Computed values

Calculations on CuAu5Zn6 in Immm with r2SCAN yield an electronic density of states N(EF) with SO coupling of 0.23 per eV per atom.

With r2SCAN, we obtain for Ca8Pd2Sn in C2/m an electronic density of states N(EF) with SO coupling of 0.49 per eV per atom.

With r2SCAN, we obtain for NiCuSn2 in P-3m1 an electronic density of states N(EF) with SO coupling of 0.38 per eV per atom.

Calculations on Hf2TiNi2Pd2As4 in Pm with r2SCAN yield an electronic density of states N(EF) with SO coupling of 0.11 per eV per atom.

Calculations on MoPt in Amm2 with r2SCAN yield an electronic density of states N(EF) with SO coupling of 0.69 per eV per atom.

With r2SCAN, we obtain for Ti5Ta2Nb in Fmm2 an electronic density of states N(EF) with SO coupling of 1.21 per eV per atom and an E_coh (SOC) of 5.48 eV atom⁻¹.

Calculations on Pt2AgIn in Cmmm with r2SCAN yield an electronic density of states N(EF) with SO coupling of 0.29 per eV per atom.

With r2SCAN+rVV10, we obtain for V5Te8 in P-3m1 an electronic density of states N(EF) with SO coupling of 0.71 per eV per atom.

With r2SCAN, we obtain for Pa2Ru3Si in R-3m an electronic density of states N(EF) with SO coupling of 1.03 per eV per atom.

With r2SCAN, we obtain for PdAuZnAl in P4mm an electronic density of states N(EF) with SO coupling of 0.26 per eV per atom.

Calculations on Zr6IrPd5 in Immm with r2SCAN yield an electronic density of states N(EF) with SO coupling of 0.92 per eV per atom.

With r2SCAN, we obtain for TaRu2Au in P4/mmm an electronic density of states N(EF) with SO coupling of 0.50 per eV per atom.

Calculations on ZrTi2Pt9 in P4/mmm with r2SCAN yield an electronic density of states N(EF) with SO coupling of 0.17 per eV per atom and an E_coh (SOC) of 6.05 eV atom⁻¹.

Calculations on SrMg2ZnSn in I4mm with r2SCAN yield an electronic density of states N(EF) with SO coupling of 0.34 per eV per atom.

Calculations on Y3Pt in Cmcm with r2SCAN yield an electronic density of states N(EF) with SO coupling of 0.99 per eV per atom and an E_coh (SOC) of 5.06 eV atom⁻¹.

With r2SCAN+rVV10, we obtain for MnSbSe2 in P2_1/m an electronic density of states N(EF) with SO coupling of 0.32 per eV per atom.

With r2SCAN, we obtain for Sc2RuBi in P4/mmm an electronic density of states N(EF) with SO coupling of 0.29 per eV per atom.

Calculations on V4ZnC2Sb in P-6m2 with r2SCAN yield an electronic density of states N(EF) with SO coupling of 0.47 per eV per atom.

Calculations on VCoPt2 in P4/mmm with r2SCAN yield an electronic density of states N(EF) with SO coupling of 0.70 per eV per atom and an E_coh (SOC) of 5.31 eV atom⁻¹.

Calculations on HfTi2Ag in P4/mmm with r2SCAN yield an electronic density of states N(EF) with SO coupling of 0.77 per eV per atom.

With r2SCAN+rVV10, we obtain for Tl4AgPu3S8 in R-3m an electronic density of states N(EF) with SO coupling of 0.71 per eV per atom.

Calculations on NdPt2Ge2 in I4/mmm with r2SCAN yield an electronic density of states N(EF) with SO coupling of 0.51 per eV per atom.

With r2SCAN, we obtain for CrRhPdPt in P4mm an electronic density of states N(EF) with SO coupling of 0.79 per eV per atom.

With r2SCAN+rVV10, we obtain for SrInSnBi in Pmmm an electronic density of states N(EF) with SO coupling of 0.40 per eV per atom.